Calculated properties

## cubic WCr4Ga (F-43m), Cu_Cr defect, 1 in 16
revTPSS results
D(E) averaged from about 0.4 eV below to about 0.4 eV above E_F: 0.729 states/eV per atom

## La3Al4Ge2 (C2/m)
r²SCAN results
D(E) averaged from about 0.2 eV below to about 0.2 eV above E_F: 0.346 states/eV per atom

## monoclinic Ga5AlN4As2 (Cm), V_Ga^× defect (site 5 of 5), 36-atom cell
r²SCAN results
avg. 1NN radial relaxation around the defect (+ outward, − inward): 0.409 angstrom
maximum displacement of a host atom from its unrelaxed position: 0.446 angstrom

## Ba2Pd4Zn3Ga (P-4m2), neutral Ga interstitial, 30-atom cell, from the pure elements
SG4 results
remark: doubtful: it includes the strain energy of another functional's geometry
defect formation energy: 0.50 eV

## tetragonal Y5Ir4In (P4/mmm), (110) facet, 7.1 Å film
N12 results
remark: doubtful: it includes the strain energy of another functional's geometry
surface energy per unit area: 1.38 J/m²

## NaMnSi2O6 pyroxene, (110) facet, 12.6 Å film
r²SCAN+rVV10 results
conduction band minimum below the vacuum level: 5.10 eV

## trigonal Ga6P5As (P31m)
SOGGA results
remark: doubtful: it includes the strain energy of another functional's geometry
formation enthalpy: -0.34 eV atom⁻¹

## rhombohedral Ga4AlPSb4 (R3m), Cd_Ga defect (site 3 of 4), 1 in 12
DFT-LDA results
remark: doubtful: it includes the strain energy of another functional's geometry
substitution energy: 0.70 eV

## orthorhombic Zr3Ti4As4 (Immm), Zr_i^× defect, 33-atom cell, from the pure elements
HSE results
remark: doubtful: it includes the strain energy of another functional's geometry
defect formation energy: 2.68 eV

## rhombohedral CsRhSe2 (R3m), (11-20) facet, 5.8 Å film
SCAN results
conduction band minimum below the vacuum level: 3.01 eV

## monoclinic Hf3Zr2Se10 (C2/m), 2D slab, 2 layers
HSE06+D3 results
ionization energy: 6.10 eV

## NiAs-type AlP (P63/mmc), Bi substituting for Al, 1 in 24
DFT-LDA results
D(E) averaged from about 0.4 eV below to about 0.4 eV above E_F: 0.203 states/eV per atom

## monoclinic SnTaNbO6 (Cm)
mBEEF results
remark: doubtful
hole effective mass (harmonic mean over directions): 2.508 m_0

## tetragonal LaRhAsO (P4/nmm), (100) facet, 6.1 Å film
MACE-MPA-0 (machine-learned potential) results
surface energy per unit area: 0.95 J/m²

## tetragonal CdSn4Te5 (I4), (110) facet, 7.0 Å film
GGA-PBEsol results
ionization energy: 4.21 eV

## monoclinic Cd2Hg3Se2Te3 (Cm), V_Te^× defect (next to 4 Cd), 30-atom cell
r²SCAN results
avg. 1NN radial relaxation around the defect (+ outward, − inward): -0.189 angstrom
maximum displacement of a host atom from its unrelaxed position: 0.867 angstrom

## Mg3HfZr12 (P4/mmm), Ca substituting for Mg (site 1 of 2), 1 in 6
PET-MAD-S 1.6 (machine-learned potential) results
substitution energy: 1.21 eV

## TaPt2 (I4/mmm)
OFR2 results
remark: doubtful: it includes the strain energy of another functional's geometry
formation enthalpy: -0.76 eV atom⁻¹

## monoclinic Rb2YScSe4 (P2/m)
GGA-PBEsol results
calculated widest band gap in the vicinity of the Fermi level: 1.465 eV
calculated ε(lowest unoccupied) − ε(highest occupied): 1.465 eV

## tetragonal HfCrN (P4/nmm), Fe_Cr defect, 1 in 8
PBEsol+DMFT results
maximum long-time d-shell magnetic moment in the paramagnetic phase: 0.899 Bohr magnetons
largest instantaneous d-shell magnetic moment: 2.140 Bohr magnetons

## rhombohedral ZnIn2SiO6 (R-3), Cd_Zn defect, 1 in 4
r²SCAN results
cell parameter a: 5.318 angstrom
cell length c: 13.08 angstrom
mean dopant–neighbour distance over the 6 closest atoms: 2.238 angstrom
relative change in mean atomic volume: 2.633 %

## orthorhombic YIrZn (Cmcm), (100) facet, 8.3 Å film
HSE results
D(E) averaged from about 0.2 eV below to about 0.2 eV above E_F: 0.293 states/eV per atom

## monoclinic Sn3Ge3Si (Cm)
r²SCAN results
D(E) averaged from about 0.4 eV below to about 0.4 eV above E_F: 0.046 states/eV per atom

## tetragonal UIr2Si2 (I4/mmm), Hf_U defect, 1 in 6
MS-B86bl results
D(E) averaged from about 0.4 eV below to about 0.4 eV above E_F: 0.914 states/eV per atom
spin polarisation in the vicinity of the Fermi level: 12.85 %
total spin moment m_s of the cell: 2.202 Bohr magnetons
maximum local spin moment: 1.874 Bohr magnetons

## sinoite (disilicon dinitride oxide), Rh_Si defect, 1 in 12
r²SCAN results
substitution energy: 7.91 eV

## Pd4Te (P-421c), (110) surface, 11.4 Å film
r²SCAN results
surface energy per unit area: 0.94 J/m²

## cubic SnAu (Pm-3m), (110) facet, 7.4 Å film
GGA-PBEsol results
D(E) averaged from about 0.2 eV below to about 0.2 eV above E_F: 0.462 states/eV per atom

## monoclinic Co7Ga3 (C2/m)
r²SCAN results
remark: doubtful
K_0: 184 GPa

## monoclinic Mg3Al2Cd16Te21 (Cm), far pair
HSE results
remark: doubtful: it includes the strain energy of another functional's geometry
pair binding energy (negative = bound): 0.099 eV

## hexagonal La5Pb3Se (P6_3/mcm), V_Pb^× defect, 36-atom cell, from the pure elements
MACE-MPA-0 (machine-learned potential) results
defect formation energy: 2.41 eV

## Hf2Si, (100) film, about 10 Å thick
WC results
D(E) averaged from about 0.2 eV below to about 0.2 eV above E_F: 0.708 states/eV per atom

## tetragonal TiPtO4 (I4_1md)
mBEEF results
calculated band-gap energy: 1.06 eV